First-principles data

compound, symmetry, method, Im ε_inter at ħω = 3 eV, Im ε_inter at ħω = 5 eV
Ga₄Pt₆Sr, P-6m2, r²SCAN, 12, 6.3